* Sc2MgB6 [Cmmm]: r²SCAN resistivity at 300 K of a square wire 8 nm wide in r2SCAN, with any correction for spin-orbit coupling 18.4 μΩ cm, Drude lifetime of the electrons at 300 K in r2SCAN, with any correction for spin-orbit coupling 25.6 fs, phonon-limited resistivity at 77 K by Ziman's formula in r2SCAN, with any correction for spin-orbit coupling 0.25 μΩ cm, plasma energy in r2SCAN, with any correction for spin-orbit coupling 4.47 eV, rise of the phonon-limited resistivity with temperature at 300 K 0.569 % per K, ratio of the highest to the lowest resistivity by direction in r2SCAN, with any correction for spin-orbit coupling 2.57